otherwise clean (10$\bar{1}$0) surface of GaN subjected to +3.0% strain in the surface plane, reaction H* + H* → H2(g) (recombinative desorption) at two bonded surface atoms (Ga-H and N-H), cell cross-section 1.40 nm² parallel to the surface / r²SCAN+rVV10 (remark: not checked against measurements) / ΔE to the non-interacting products (reaction energy) 1.88 eV / energy change of reaction up to the adsorbed products 1.73 eV / desorption energy of the gaseous product 0.14 eV